DFT-r2SCAN predicts that potassium interstitial at the Lomer edge dislocation in Si in Fd-3m (Burgers vector 1/2⟨110⟩, line along ⟨110⟩, glide plane (001), core structure: 5/7 ring, one defect per 15.4 Å of line) (remark: not checked against measurements; the crystal between the cell's cores is strongly sheared) has a charge transition level ε(+1/-1) in the bulk, relative to the VBM of 0.56 eV.